DFT results

the learned potential PET-MAD (at r²SCAN's structures) predicts that Hf3Pt4 (space group R-3) has a MLIP formation energy of -1.160 eV/atom, a MLIP energy relative to the mixture or to the other trial of 39 meV atom⁻¹ and a residual pressure from a machine-learned potential at the DFT-optimized cell of -0.2 GPa.